DD-PBE0 on HSE06 geometries run on monoclinic HfO2, complex formed by a Sc atom occupying a Hf lattice site and an interstitial Cu atom, charge -1, spin 1/2, about C1 symmetry, nucleus: O with 4 Hf at 2.09 to 2.30 Å and 1 Cu at 2.27 Å, 2.27 Å from the atom with the most spin (remark: this charge is never the stable one) finished: isotropic ¹⁷O HFCC = -50.0 MHz, ¹⁷O dipolar hyperfine coupling T (A∥ = a_iso + 2T) = -10.3 MHz, ¹⁷O quadrupolar coupling constant CQ = 1.12 MHz, site spin magnetisation (Voronoi-cell integration) = 0.076 electrons
DFT (PBEsol) run on wurtzite AlN co-doped with Ga (8.33% of cation sites) and Y (8.33% of cation sites), zero stress, one Al40Ga4Y4N48 SQS supercell, coherent switching path through the planar layered-hexagonal structure (remark: not checked against measurements) finished: polarization switching barrier = 208.3 meV per formula unit, energy offset of the reversed-polarization state from the starting state, without dopant migration = 2.5 meV per formula unit
binary-encounter-Bethe (BEB) theory on G0W0 levels//ωB97X-D3(BJ) run on gaseous Mo(CO)4(PF3), name: tetracarbonyl(trifluorophosphine)molybdenum (remark: not checked against measurements) finished: σ_max (total electron-impact ionization) = 23.7 Å², position of the maximum in the electron ionisation cross-section = 92 eV
HSE06 on r²SCAN geometries run on amorphous mixed oxide of indium, gallium and zinc in the atomic proportions 1:1:2, Zn atom (bonded to 5 O; 2.00 Å from the defect) at an O vacancy with one H 4.3 Å away (charge -1; as H on metal; the missing O was bonded to 2 In and 2 Zn; the metals nearest to the vacant site are In at 1.7 Å, Zn at 1.9 Å, Zn at 2.0 Å, Zn at 2.6 Å and Zn at 3.3 Å) (remark: such values missed their lab check; a learned potential made the glass; it may ionize in a larger cell; metals trap two of the electrons, and in HSE06 such forms are almost never as stable as charge +1; includes a lasting rearrangement of the glass) finished: ⁶⁷Zn quadrupolar coupling constant C_Q = -15.2 MHz
DFT (PBEsol) run on AlSb, C atom occupying an Al lattice site, q = -1 (remark: its small supercell probably lowers the symmetry; from a small supercell, whose images affect the defect strongly) finished: direction-independent on-site spring constant k of carbon = 8.2 eV/Å²
HSE06 on r²SCAN geometries run on amorphous In-Ga oxide (In:Ga = 2:1), Ga atom (bonded to 4 O; 3.73 Å from the defect) at an O vacancy holding two H (charge +2; as one H on metal and a hydroxyl; the missing O was bonded to 2 In and 1 Ga; nearest metals Ga at 1.9 Å, In at 2.2 Å, In at 2.2 Å, In at 3.4 Å and In at 3.7 Å) (remark: such values missed their lab check; a learned potential made the glass) finished: C_Q(⁷¹Ga) = 13.6 MHz
harmonic transition-state theory on r²SCAN+rVV10//rev-vdW-DF2 run on the reaction Hf(HCl)CpNCl* → HfCpNCl* + HCl* on Hf/N-terminated HfN(100) (remark: the same calculation in rev-vdW-DF2 missed its lab check on barriers; an earlier saddle may be higher; a reactant or product has no intact minimum) finished: log10 of the forward rate coefficient in s⁻¹ at 200 °C = 5.5, log10 of the forward rate coefficient in s⁻¹ at 300 °C = 7.0, log10 of the forward rate coefficient in s⁻¹ at 400 °C = 8.0
rev-vdW-DF2//r²SCAN+rVV10 run on GaSb (110) surface, otherwise clean, reaction PH2* → PH* + H* (decomposition of an adsorbed fragment; the group's H moves to a surface Sb atom that is three or more bonds from its site, and its P atom bonds to a surface Ga atom that is two bonds from its site) at two bonded surface atoms (Ga-PH2 and Sb-H), 1.58 nm² surface cell (remark: not checked against measurements; the surface rearranged as it relaxed) finished: reaction energy = 1.39 eV, reaction energy to the product at the most stable site found = 0.66 eV
rev-vdW-DF2 run on reaction Ru(dmbd)(CO)3* → Ru(CO)3* + dmbd* on Ru(10-15) precovered with 5.9 O per nm², 1.69 nm² cell, dmbd: 2,3-dimethylbutadiene (remark: this method missed its lab check on clean surfaces' barriers; the layer rearranges into a higher form than its reference, and a lower one may exist; the search may have missed a lower arrangement of the layer; a lower path, on which other bonds change too, may exist; DFT didn't follow the whole path) finished: activation energy from the adsorbed reactant = 1.16 eV, transition-state energy relative to the gas-phase reactant = -2.08 eV
PBEsol ΔSCF on HSE06 geometries run on amorphous Al2O3 capped with amorphous HfO2, O atom (bonded to 3 Hf at 2.03 to 2.18 Å; 3.8 Å from the defect's centre; 3.9 Å into the amorphous HfO2 from the interface) at an O vacancy (charge -2; 0.5 Å into the amorphous HfO2 from the interface) in a stack (remark: atoms' shifts narrowly missed their lab check; one small model of the interface; includes a wider rearrangement of the stack) finished: ΔBE (O 1s, same atom, with defect minus without) = -0.77 eV, initial-state term of ΔEB(O 1s) relative to the same atom in the defect-free model = -0.45 eV, final-state component of the O 1s CLS vs. the same atom in the defect-free cell = -0.32 eV
PBEsol on r²SCAN geometries run on HfB2 (No. 191), K diffusing by the vacancy mechanism, substitutional on the Hf site, paired with V_Hf (remark: not checked against measurements; may not be converged with the cell's size) finished: vacancy–solute binding energy, positive for attraction = -0.56 eV
r²SCAN on r²SCAN+rVV10 geometries run on bare β-Si3N4(0001), surface Si atom (bonded to 3 N, and to Cl of the adsorbate; 0.2 Å below the adsorbate-free surface's top heavy atom) beside reacted SiHCl3 (split into Cl2HSi (on N and Si) and Cl (on Si)), coverage 0.67 per nm² (remark: the surface is metastable, as it has a lower form; other products may be lower) finished: net Bader charge of the silicon atom in the ground state = 3.04 e, final-state Bader charge of Si, including the core-hole charge = 2.85 e
dielectric-dependent r²SCAN hybrid on r²SCAN geometries run on Si (No. 227), interstitial Ga at the perfect screw dislocation, Burgers vector 1/2⟨110⟩, line along ⟨110⟩, core structure: glide set, reconstructed with a double period, one defect per 15.4 Å of line (remark: the same calculation in r2SCAN missed its lab check) finished: Eb to the dislocation (Eb > 0 attractive), EF at midgap, q_core = 0, q_bulk = +1 = 1.55 eV
r²SCAN on r²SCAN+rVV10 geometries run on α-cristobalite SiO2(101) surface with 4.9 single silanol groups per nm², O atom (in C3H9O2Si; bonded to C and Si; accepting an H bond from O; one of 2 alike) of the adsorbed product of the step O-H* + SiMe(OMe)3 → O-SiMe(OMe)2* + MeOH, θ = 0.61 nm⁻² (remark: the product may have lower forms) finished: net Bader charge of the oxygen atom in the ground state = -1.39 e, final-state Bader charge of O, including the core-hole charge = -0.78 e, Bader electrons gained by the adsorbate upon core-hole creation (overestimates the charge transfer) = 0.11, spread of initial-state O 1s binding-energy shifts over like sites (maximum minus minimum) = 0.09 eV
transition-state theory with Eckart tunneling on ωB97M-V//ωB97X-D3(BJ) run on gas-phase oxidative addition WCp2 + H2 → WH2Cp2 (remark: this method missed its lab check on rates; spin-contaminated; needs a change of spin, so may be far slower; another path, which needs no crossing of spins, may set the rate; may be far slower at low pressure; strong spin-orbit coupling is left out) finished: log10 k (k in cm³ molecule⁻¹ s⁻¹, 100 °C, singlet path, high-pressure limit) = -17.4, log10 k (k in cm³ molecule⁻¹ s⁻¹, 200 °C, singlet path, high-pressure limit) = -16.0, log10 k (k in cm³ molecule⁻¹ s⁻¹, 300 °C, singlet path, high-pressure limit) = -15.0, log10 k (k in cm³ molecule⁻¹ s⁻¹, 400 °C, singlet path, high-pressure limit) = -14.3
HSE06 ΔSCF run on amorphous In3GaZn2O8 capped with amorphous HfO2, Hf atom (bonded to 6 O at 1.96 to 2.41 Å; 2.1 Å from the defect's centre; 5.2 Å into the amorphous HfO2 from the other interface) at an O vacancy (charge 0; 5.5 Å into the amorphous HfO2 from the interface) in a stack (remark: atoms' shifts narrowly missed their lab check; one small model of the interface; the frozen core made Hf's shifts 21% too large in test molecules) finished: hafnium 4f binding energy minus its average over the interior of the amorphous HfO2 lacking the defect = -1.13 eV
optB88-vdW//rev-vdW-DF2 run on reaction Ir(MeCp)(cod)* → Ir(MeCp)* + cod* on Ir(211) precovered with 5.5 H per nm², 1.82 nm² cell, cod: 1,5-cyclooctadiene (remark: the same calculation in rev-vdW-DF2 missed its lab check on clean surfaces' barriers; an adsorbate's ring lies on the surface, and has nearly left its metal; the barrier may be far too high, as the path may not begin at the reactant's lowest pose; a lower path may have been missed) finished: activation energy from the adsorbed reactant = 0.98 eV
rev-vdW-DF2 run on clean Ni(111), ordered monolayer of the alkyne C20H38 (R-C≡CH → RCC* + ½ H2, R = octadecyl) (remark: this kind of calculation missed its lab check) finished: surface coverage that minimizes the energy per molecule (out of 3.85, 4.81 and 5.5) = 3.85 molecules/nm²
one-shot HSE06 on r²SCAN+rVV10 orbitals and geometries run on slab model of the antipolar orthorhombic Pbca HfO2 (001) surface (free-standing, 6 cation layers), both faces clean, 1 O vacancy and 2 substitutional Y (Hf site, mid-film) per 52 Å² cell, (hkl) in the 10.0 × 5.2 × 5.0 Å setting (remark: not checked against measurements; the k-mesh can miss a band edge) finished: ionisation potential referenced to the higher of the two faces' vacuum levels = 7.83 eV, ionisation energy on the lower-vacuum-level side = 6.64 eV, EA (higher-vacuum-level surface) = 3.02 eV, electron affinity (EA) on the lower-vacuum-level side = 1.84 eV, computed bandgap energy (counting any surface states) = 4.81 eV
HSE06//r²SCAN+rVV10 run on isolated Os atom on a single MoSe2 layer (remark: the same calculation in r2SCAN+rVV10 missed its lab check on barriers; the adatom is metastable, as it's lower once it enters or rearranges the surface; assumes that the spin changes freely along the path) finished: Ea for hopping along the fast-diffusion direction = 1.093 eV
HSE06 hybrid DFT run on vacant O site near the boundary between non-crystalline La2O3 and non-crystalline HfO2, 1.3 Å deep in the a-HfO2 layer measured from interface 1, bonded to 3 Hf and 1 La (remark: one site in one model; a metastable level; a nearby site is lower; a lower state of another sort isn't counted; includes a wider rearrangement of the stack; this method missed its lab check; includes rebonding) finished: energy of the vertical +1 → 0 charge transition level measured from the valence band edge of amorphous La2O3 = 4.39 eV, structural relaxation energy after vertical charging, q = +1 to q = 0 = 0.98 eV, energy of the vertical 0 → +1 charge transition level measured from the valence band edge of amorphous La2O3 = 2.26 eV, structural relaxation energy after vertical charging, q = 0 to q = +1 = 1.15 eV, mass-weighted structural difference between the equilibrium geometries in charge states +1 and 0 = 13.3 amu^½ Å
HSE06-D3(BJ)//r²SCAN+rVV10 run on bare (111)-oriented bixbyite In2O3 surface, etch step SOCl2(g) → Cl (on 2 In) + SOCl (on 1 In and 1 O), with the surface's In-O parted (SOCl2 breaking its S-Cl bond), 1.78 nm² surface cell (remark: not checked against measurements) finished: pre-reaction adsorption energy (negative = favorable) = -1.03 eV, energy change on forming the product from the separated reactants = -3.07 eV
r2SCAN meta-GGA run on amorphous mixed oxide of indium, gallium and zinc in the atomic proportions 3:1:1, Zn atom (bonded to 3 O; to 4 O without the defect; 2.29 Å from the defect) at an O vacancy holding one H (charge -1; as H on metal; the missing O was bonded to 2 In and 2 Zn; nearest metals Zn at 1.9 Å, In at 2.2 Å, In at 2.3 Å, Zn at 2.3 Å and Zn at 3.0 Å) (remark: such values missed their lab check; a learned potential made the glass; it may ionize in a larger cell; metals trap two of the electrons, and in HSE06 such forms are almost never as stable as charge +1) finished: ⁶⁷Zn quadrupolar coupling constant C_Q = 44.8 MHz, η (EFG) = 0.29
r²SCAN-D4//ωB97X-D3(BJ) run on Sn(CH3)4 + Si2H6 → SnH(CH3)3 + CH3SiH2SiH3 (gas-phase ligand exchange) (remark: not checked against measurements) finished: enthalpy of the singlet transition state relative to the separated reactants at 298 K = 228.9 kJ mol⁻¹